First-principles data

## GaAl2N2As (I-4m2)
r2SCAN results
density of states within about 0.2 eV of the Fermi level: 0.121 states/eV per atom

## Ti2TaNbC4 (#123), on the lattice of Hf2TaNbC4
r2SCAN results
density of states within about 0.2 eV of the Fermi level: 0.317 states/eV per atom

## SrAg2Sn2 (I4/mmm)
r2SCAN results
density of states within about 0.2 eV of the Fermi level: 0.317 states/eV per atom

## Ru3Al (Fm-3m), on the lattice of Cu3Al
PBE results
density of states within about 0.2 eV of the Fermi level: 0.959 states/eV per atom
mean Fermi velocity: 2.190 10⁵ m/s
spin polarisation near the Fermi level: 0.68 %
largest spin moment on one atom: 0.610 μB

## AgCuSi (P63/mmc)
LDA results
density of states within about 0.2 eV of the Fermi level: 0.312 states/eV per atom

## WAlN2 (#156)
PBE results
density of states within about 0.2 eV of the Fermi level: 0.670 states/eV per atom
mean Fermi velocity: 2.409 10⁵ m/s

## HfB2 (#191), on the lattice of AlB2
r2SCAN results
density of states within about 0.2 eV of the Fermi level: 0.085 states/eV per atom
Drude plasma energy (mean over directions): 5.191 eV
Drude plasma energy (in the basal plane): 5.302 eV
Drude plasma energy (along c): 4.962 eV
resistivity times mean free path, ρλ (mean over directions): 20.41 10⁻¹⁶ Ω m²
resistivity times mean free path, ρλ (in the basal plane): 19.47 10⁻¹⁶ Ω m²

## Ni2AgGe (Fm-3m), on the lattice of Ni2AgSn
PBEsol results
density of states within about 0.2 eV of the Fermi level: 0.705 states/eV per atom
mean Fermi velocity: 4.740 10⁵ m/s
largest spin moment on one atom: 0.000 μB

## CaRu2Ge2 (#139)
PBEsol results
density of states within about 0.2 eV of the Fermi level: 0.478 states/eV per atom
shear modulus (Hill average): 52.07 GPa
Young's modulus (Hill average): 136.0 GPa
elastic constant C11: 188.2 GPa
elastic constant C12: 70.19 GPa
elastic constant C13: 92.66 GPa

## LiPd2Sn (#225)
PBEsol results
density of states within about 0.2 eV of the Fermi level: 0.399 states/eV per atom
mean Fermi velocity: 8.626 10⁵ m/s
shear modulus (Hill average): 24.26 GPa
Young's modulus (Hill average): 68.38 GPa
elastic constant C11: 131.1 GPa
elastic constant C12: 123.3 GPa

## SrCd2Sb2 (#164)
PBE results
remark: doubtful
density of states within about 0.2 eV of the Fermi level: 0.028 states/eV per atom

## fluorite-type CoSi2 (#225), at 15 GPa
vdW-DF-cx results
density of states within about 0.2 eV of the Fermi level: 0.321 states/eV per atom
mean Fermi velocity: 7.801 10⁵ m/s

## cubic Mg2Sn, +1.5% biaxial strain in the (001) plane
PBEsol results
density of states within about 0.2 eV of the Fermi level: 0.091 states/eV per atom
energy relative to the unstrained cell: 2.877 meV/atom
mean in-plane stress, positive in tension: 1.162 GPa

## SnAu5 (#216)
PBE+D3(BJ) results
density of states within about 0.2 eV of the Fermi level: 0.562 states/eV per atom

## Al2AsP (#166)
PBEsol results
density of states within about 0.2 eV of the Fermi level: 0.319 states/eV per atom
mean Fermi velocity: 7.173 10⁵ m/s
shear modulus (Hill average): 49.40 GPa
Young's modulus (Hill average): 126.9 GPa
elastic constant C11: 162.0 GPa
elastic constant C12: 62.97 GPa

## WRuN (#129)
revTPSS results
density of states within about 0.2 eV of the Fermi level: 0.671 states/eV per atom